Calculated properties

Task: estimate the HSE06 result for Ga2Si2S5O (Cm).
Answer: density 3.400 g/cm³, mean distance to the nearest neighbour 2.042 Å, lattice constant a 5.755 Å, lattice constant b 10.19 Å, lattice constant c 6.219 Å and β of the conventional cell 94.98 °

Task: estimate the HSE06 result for UGeSe (I4/mmm) (+1.5% uniaxial deformation along [001]).
Answer: density of states within about 0.2 eV of the Fermi level 0.176 states/eV per atom, spin polarisation near the Fermi level 8.16 % and largest spin moment on one atom 1.949 μB
As measured, unstrained UGeSe (UGeTe type, I4/mmm) has an ordered moment of 0.3 μB (for U).

Task: estimate the PBEsol result for Cs3KAg2Sb2 (Pm).
Answer: formation energy -0.38 eV/atom

Task: estimate the PBEsol result for stannite Cu2CdSiTe4 (I-42m) (+1.2% equibiaxial strain in (110)) (remark: doubtful: the gap is so narrow that the bands may be inverted).
Answer: mean electron effective mass 0.17 m_e